Task: estimate the MACE-MPA-0 (machine-learned potential) result for ordered Hg0.6Zn0.4S in No. 119.
Answer: formation energy -0.39 eV/atom

Task: estimate the r2SCAN result for K3NaNb4O12 in No. 229.
Answer: formation energy -2.80 eV/atom

Task: estimate the r2SCAN result for AsCl6Cs in No. 166.
Answer: formation energy -1.05 eV/atom

Q: What does LDA give for AgRu in No. 221 (remark: doubtful: it includes the strain energy of another functional's geometry)?
A: The formation energy is 0.90 eV/atom.

Q: What does SevenNet-0 (machine-learned potential) give for Lu4CS3 in Cmmm?
A: The formation energy is -1.70 eV/atom.

Task: estimate the rev-vdW-DF2 result for HfS2SnTe2 in No. 164.
Answer: formation energy -0.66 eV/atom

Task: estimate the r2SCAN result for Cs4Sn2Cl4IBr3 in Amm2.
Answer: formation energy -1.71 eV/atom

Task: estimate the HSE06 result for GePt2Si2 in No. 194.
Answer: formation energy -0.59 eV/atom

Experiment gives PtS (P42/mmc) a formation enthalpy of -20.18 kcal/mol, or -0.4375 eV/atom (298 K).
Task: estimate the r2SCAN result for cooperite (platinum monosulfide).
Answer: formation energy -0.55 eV/atom

Task: estimate the r2SCAN result for Ga5NiU in No. 123 (remark: not the ground state; doubtful).
Answer: formation energy -0.40 eV/atom

Q: What does MS-B86bl give for PbSnTe2 in No. 2 (chemically ordered, P-1) (remark: doubtful: it includes the strain energy of another functional's geometry)?
A: The formation energy is -0.32 eV/atom.

Q: What does r2SCAN give for Ga2GeO7Sn in No. 8?
A: The formation energy is -1.88 eV/atom.